Calculated properties

AgI₂In₄LiSe₆ in No. 1 | PET-MAD-S 1.6 (machine-learned potential) | shear modulus (Hill average) 11.57 GPa | Young's modulus (Hill average) 29.92 GPa | highest zone-centre vibration of the computed cell 333.5 cm⁻¹ | energy of mixing from AgIn2Se3I and LiIn2Se3I in the Cm structure -0.076 meV/atom | Poisson's ratio (Hill average) 0.293 | longitudinal speed of sound in a polycrystal 2.810 km/s
C₂Ta₃ (112̄0) surface in No. 166, d_slab = 10.9 Å | DFT-HSE06 | work function 3.5 eV
InNbO4 in P2/c, Na substituting for In, 1 in 4 | PBEsol0 | calculated widest gap near the Fermi level 3.194 eV | calculated gap between filled and empty levels 0.451 eV | net spin moment of the cell 2 μB | largest spin moment on one atom 0.429 μB
AsGe₂Mg₂Sb₃ in No. 5 | mBEEF (remark: doubtful: it includes the strain energy of another functional's geometry) | energy of mixing from MgGeAs2 and MgGeSb2 in the I-42d structure 12.18 meV/atom